[r2SCAN] rhombohedral Li3VO4·6H2O (space group R3, no. 146): electrons per atom (filled shells, V 3d) = 3.0, band centre from the valence band top (filled shells, V 3d) = -2.23 eV, electrons per atom (filled shells, O 2p) = 5.0, band centre from the valence band top (filled shells, O 2p) = -2.58 eV, electrons per atom (filled shells, H 1s) = 0.4, band centre from the valence band top (filled shells, H 1s) = -6.16 eV